compound & case & method & remark & isotropic 14N hyperfine splitting constant of the atom bearing the most spin density, in the +3 charge state [MHz] \\
\hline
an O vacancy with 2 N in place of 2 O beside it near the interface of orthorhombic Hf0.5Zr0.5O2(100) on amorphous SiO2 & 0.7 Å into the orthorhombic Hf0.5Zr0.5O2 from interface 1 & HSE06 hybrid DFT & one site in one model; involves a charge at which two N have bonded as N2 or its anion; the defect moves or rebonds away from this site; this method missed its lab check & 19.2 \\